Simulation summary

Within r²SCAN+rVV10, molybdite (molybdenum trioxide) is found to have an elastic stiffness constant C$_{11}$ of 43.5 GPa, an elastic stiffness constant C$_{12}$ of 39.3 GPa, an elastic stiffness constant C$_{13}$ of 24.1 GPa, an elastic stiffness constant C$_{22}$ of 282 GPa, an elastic stiffness constant C$_{23}$ of 53.7 GPa and an elastic stiffness constant C$_{33}$ of 164 GPa.